Simulation summary

r2SCAN+rVV10 predicts that Si on Cd's site in wurtzite CdSe [P63mc] has a distance between Si and its nearest neighbor Se in the +2 charge state of 2.32 angstrom and a Si displacement from the ideal lattice site, charge state +2 of 0.01 angstrom.
DD-RSH-CAM gives a Si_i center in cristobalite-like germanium(IV) selenide [I-42d, No. 122] (remark: this charge state isn't settled) a distance between Si and its nearest neighbor Se in the +4 charge state of 2.34 angstrom, a distance between Si and its nearest neighbor Se in the +2 charge state of 2.56 angstrom, a distance between Si and its nearest neighbor Se in the +1 charge state of 2.22 angstrom, a distance between Si and its nearest neighbor Se in the 0 charge state of 2.24 angstrom, a distance between Si and its nearest neighbor Se in the -1 charge state of 2.24 angstrom and a distance between Si and its nearest neighbor Se in the -2 charge state of 2.21 angstrom.
r2SCAN+rVV10 predicts that Si on Se's site in monoclinic As2Se3 [P21/c] (on the 4e site with 2 As neighbours at a mean 2.43 Å) has a distance between Si and its nearest neighbor Se in the -1 charge state of 2.41 angstrom, a Si displacement from the ideal lattice site, charge state -1 of 0.23 angstrom, a distance between Si and its nearest neighbor As in the -2 charge state of 2.40 angstrom and a Si displacement from the ideal lattice site, charge state -2 of 0.66 angstrom.